First-principles data

Crystal & Space group & Method & Mean O 1s binding energy with a core hole in HSE06 [eV] \\
\hline
Ca2CeO4 & Pbam & HSE06, with a core hole and no reference & 526.05 \\
O20Sn7Ti3 & Cmmm & HSE06, with a core hole and no reference & 526.88 \\
foordite tin niobate & - & HSE06, with a core hole and no reference & 528.17 \\
O8Sr2Ti3 & C2/m & HSE06, with a core hole and no reference & 526.18 \\
Nb3O9Y & Pmc2_1 & HSE06, with a core hole and no reference & 526.29 \\
GaNb3O9 & Pmc2_1 & HSE06, with a core hole and no reference & 526.50 \\